ScAg2 in I4/mmm; DFT-PBE; formation energy per atom -0.31 eV atom⁻¹